Simulation summary

MoOCl3 in P2_1/c / r2SCAN+U+rVV10 / root-mean-square displacement of Mo along one axis at 0 K: 0.044 Å / root-mean-square displacement of O along one axis at 0 K: 0.077 Å / root-mean-square displacement of Cl along one axis at 0 K: 0.062 Å
La3WO6Cl3 in P6_3/m / r2SCAN meta-GGA / optical dielectric constant: 4.49 / lattice contribution to the static dielectric constant: 12.6 / real part of the refractive index: 2.12 / optical anisotropy Δn: 0.093 / reflectivity below the band gap: 0.129 / electronic polarizability αe: 27.0 Å³ per formula unit